Computed values

formula & symmetry & system & theory & electronic density of states near the Fermi level (within about 0.4 eV) [states/eV per atom] \\
\hline
MgSc$_3$Ru$_2$ & P4/mmm, #123 & Pt substitutional on Ru, on 1 of 8 sublattice sites & r2SCAN+rVV10 & 0.491 \\
LaPd2O4 & I41/a & - & TM & 0.559 \\
Ni3AuSb8 & R-3 & neutral Sb-on-Ni antisite, 48-atom cell & HSE06 & 0.328 \\
Pd$_2$ZnIn & Fm$\bar{3}$m, #225 & neutral Pd vacancy defect, 32-atom simulation cell & PBEsol & 0.328 \\